Within DFT (PBE), the HO-Si(O)(O)-Si-CCH dimer structure at ε = −0.5% is found to have a strain and crowding energy of 0.57 eV per dimer and an ionisation energy of 4.22 eV.
Within r2SCAN+rVV10, BaAsSe₃ (P2₁/c) is found to have a density of 4.96 g/cm³, an energy above competing phases of 11 meV/atom and a cohesive energy of 3.77 eV/atom.
Ge with 10% Si, doped with 10^20.15 cm⁻³ Ga, grown at 600 °C was studied in our DFT code (r2SCAN) (remark: an upper limit), where its log10 of the compensating charge per cm³ equals 12.
ReTaO₆ (001) (C2) was studied in r2SCAN+rVV10, where its surface energy equals 0.9 J/m2.
Nb₂CN (101̄4) (R3̄m) was studied in DFT (PBE), where its surface energy equals 1.4 J/m2.
Si: the Si(001) surface with 1 C and 2 O added, structure 5b05c8 was studied in our DFT code (PBEsol), where its energy from the start equals -0.35 eV.
beryllium-doped BAs with a dopant concentration of 10^18.85 cm⁻³, annealed at 700 °C after growth at 900 °C, an anion share of 0.5 and a hydrogen partial pressure of 10^−1 bar was studied in VASP (PBEsol with hybrid band edges) (remark: an upper limit), where its log10 of the compensating charge per cm³ equals 12.
Within hybrid DFT (HSE06), LiSbO₂ (C2/c) is found to have a calculated least direct gap of 3.00 eV.
Nb₂SiTe₂ (R3m) was studied in r2SCAN+rVV10, where its density equals 6.93 g/cm³, its energy above competing phases equals 244 meV/atom, its cohesive energy equals 5.09 eV/atom and its states at Fermi level equals 0.55 per eV per atom.
YLaO₂Br₂ (P4mm) was studied in DFT (r2SCAN), where its electronic permittivity by r2SCAN equals 3.95.
Pt₄Er₅ (R3̄m) was studied in DFT (r2SCAN) (remark: 4f moments left out), where its magnetic moment equals 0.0 μB/atom.
BiAgBa (P4/nmm) was studied in DFT (r2SCAN), where its density equals 7.57 g/cm³, its energy above competing phases equals 73 meV/atom, its cohesive energy equals 3.12 eV/atom and its states at Fermi level equals 0.06 per eV per atom.
Within DFT (PBE), Sr₄CsGe₅ (Cmcm) is found to have a volume of 32 Å³/atom.
Be₂NaCsP₂ (P3̄m1) (face: (0 0 1)) was studied in a learned potential, on slabs that it relaxed and DFT didn't, where its mean surface energy of the equilibrium shape, from slabs that a learned potential relaxed and DFT didn't equals 0.59 J/m², its share of the equilibrium shape on its main form of face, from slabs that a learned potential relaxed and DFT didn't equals 51 %, its flatness of the equilibrium shape, from slabs that a learned potential relaxed and DFT didn't equals 1.21, its elongation of the equilibrium shape, from slabs that a learned potential relaxed and DFT didn't equals 1, its sphericity of the equilibrium shape, from slabs that a learned potential relaxed and DFT didn't equals 0.93 and its share of the equilibrium shape on {001}, from slabs that a learned potential relaxed and DFT didn't equals 25 %.
Within r2SCAN+rVV10, the (001) surface of CsLaBe4N4 (P4/nbm) (another cut) (remark: may be polar) is found to have a surface energy of 1.0 J/m2.
Within our DFT code (PBEsol), SiO2: α-quartz with 1 N and 3 O added, in charge state −1, structure b99c77 is found to have an energy from the start of -1.42 eV.
Within VASP (PBEsol with hybrid band edges), beryllium-doped BP with a dopant concentration of 10^18.1 cm⁻³, annealed at 700 °C after growth at 1100 °C, an anion share of 0.58 and a hydrogen partial pressure of 10^−1 bar is found to have a log10 of the holes per cm³ of 17.87, an acceptor level of 0.0792 eV, a log10 of the solubility per cm³ of 18.81 and a supersaturation of -0.362 eV.
SnGeSeS (P2₁/m) was studied in r2SCAN+rVV10, where its magnetic moment equals 0.0 μB/atom.
Within optB86b-vdW, 3R-niobium diselenide is found to have a calculated band gap of 0.0 eV. When NbSe2 (trigonal prismatic polymorph) is measured, the band gap is 0 eV (a metal, no gap).
SnMgLa₂O₆ (R3̄) was studied in hybrid DFT (HSE06), where its calculated least direct gap equals 6.09 eV.
Within HSE06, with the vacuum from r2SCAN+rVV10, Ag₂Tl₂SiS₄ (001) (Ibam) is found to have an ionisation energy by HSE06 of 4.77 eV and an electron affinity by HSE06 at the most stable face of 2.47 eV.
Within r2SCAN+rVV10, CuGeCl₃ (R3) is found to have a magnetic moment of 0.0 μB/atom.
PdMg₂La (130) (Cmcm) was studied in r2SCAN+rVV10, where its surface energy equals 1.1 J/m2.
Within DFT (r2SCAN), LiEuPt2P2 (P-3m1) is found to have a density of 10.00 g/cm³, an energy above competing phases of 54 meV/atom, a cohesive energy of 4.66 eV/atom and a states at Fermi level of 0.58 per eV per atom.